First-principles data

We ran r2SCAN meta-GGA on Ga<sub>2</sub>Al<sub>5</sub>As<sub>5</sub>Sb<sub>2</sub> (#160) and found that its formation energy is -0.48 eV/atom. We ran PET-OMat-S (machine-learned potential) on Cu<sub>3</sub>AlNi<sub>2</sub> (#156) and found that its formation energy is -0.05 eV/atom. When Ca<sub>4</sub>BiTeSBr (#119) is calculated with HSE06 hybrid DFT, the formation energy is -1.71 eV/atom. We ran OFR2 on ZrRuCu<sub>2</sub> (#123) (remark: doubtful: it includes the strain energy of another functional's geometry) and found that its formation energy is -0.22 eV/atom. We ran HSE06 hybrid DFT on Pt2CuAl (I4/mmm) and found that its formation energy is -0.86 eV/atom. Experimentally, NiTe2 (P-3m1) has a formation enthalpy of -21 kcal/mol (298 K). We ran PET-OMat-S (machine-learned potential) on NiTe<sub>2</sub> (#58) and found that its formation energy is -0.20 eV/atom. When Be<sub>2</sub>PN<sub>3</sub> (#36) is calculated with DFT-LDA, the formation energy is -1.31 eV/atom. We ran r2SCAN meta-GGA on CsKSe (#129) and found that its formation energy is -1.30 eV/atom. When Mg<sub>2</sub>TaAlB<sub>8</sub> (#191) is calculated with r2SCAN meta-GGA, the formation energy is -0.35 eV/atom. When CuAuMnGeSe4 (I-4) is calculated with vdW-DF2, the formation energy is -0.25 eV/atom. We ran RPA@r2SCAN on B<sub>3</sub>N<sub>2</sub>Sb (#156) and found that its formation energy is 0.09 eV/atom. We ran PBEsol+D3 on K<sub>4</sub>CdAs<sub>2</sub> (#166) and found that its formation energy is -0.38 eV/atom. When W<sub>4</sub>Ag (#139) is calculated with DFT (PBEsol), the formation energy is 0.45 eV/atom. We ran r2SCAN-L on LaCoAl<sub>5</sub> (#123) and found that its formation energy is -0.38 eV/atom. We ran SCAN+rVV10 on Pb<sub>2</sub>In<sub>2</sub>STe<sub>4</sub> (#164) and found that its formation energy is -0.36 eV/atom. We ran DFT-LDA on Lu<sub>2</sub>Zn<sub>2</sub>AsSbO<sub>2</sub> (#99) (remark: doubtful: it includes the strain energy of another functional's geometry) and found that its formation energy is -1.83 eV/atom. When AgCuAl<sub>2</sub>S<sub>2</sub>Te<sub>2</sub> (#5) is calculated with PET-OMAD-S+D3(BJ) (machine-learned potential), the formation energy is -0.46 eV/atom. When In<sub>6</sub>P<sub>5</sub>Sb (#156) is calculated with TPSS, the formation energy is -0.14 eV/atom. We ran DFT (PBEsol) on La<sub>2</sub>In<sub>3</sub>Sn (#8) and found that its formation energy is -0.60 eV/atom. We ran DFT (PBEsol) on BiInO<sub>3</sub> (#161) and found that its formation energy is -1.47 eV/atom. When CsRb<sub>2</sub>ScP<sub>2</sub>O<sub>8</sub> (#164) is calculated with DFT (PBEsol), the formation energy is -2.62 eV/atom. When Ga<sub>2</sub>PbTe<sub>4</sub> (#12) is calculated with HSE06 hybrid DFT, the formation energy is -0.31 eV/atom. When SrHg<sub>2</sub>Ga<sub>2</sub> (#139) is calculated with MS-PBEl, the formation energy is -0.42 eV/atom. When BaB<sub>2</sub>HfO<sub>6</sub> (#167) is calculated with SevenNet-l3i5 (machine-learned potential), the formation energy is -3.00 eV/atom. We ran SCAN+rVV10 on TlAuI<sub>2</sub> (#12) and found that its formation energy is -0.50 eV/atom. When W<sub>2</sub>MoPt (#47) is calculated with MACE-MPA-0 (machine-learned potential), the formation energy is 0.05 eV/atom. When Zr<sub>2</sub>Sn (#140) is calculated with MS0, the formation energy is -0.56 eV/atom. When Ti<sub>6</sub>TaSiC<sub>4</sub> (#187) is calculated with DFT (PBEsol), the formation energy is -0.78 eV/atom. We ran DFT (PBEsol) on HfGaAl (#74) and found that its formation energy is -0.46 eV/atom. We ran r2SCAN meta-GGA on TaNb<sub>3</sub>PN<sub>3</sub> (#8) and found that its formation energy is -1.06 eV/atom. When GeSi<sub>3</sub>O<sub>8</sub> (#47) is calculated with DFT-LDA, the formation energy is -2.78 eV/atom. We ran SevenNet-0 (machine-learned potential) on SrAu<sub>2</sub>Sn (#166) and found that its formation energy is -0.63 eV/atom.